HSE06 (relaxed in HSE06) run on an O vacancy in amorphous InGaZnO4, Fermi level at the conduction band minimum, against ½O2 (remark: a learned potential made the glass; not checked against measurements; some of its traps are shallow in r2SCAN, and may ionise in a larger cell) finished: site-to-site standard deviation of the formation energy in charge state 0 = 0.47 eV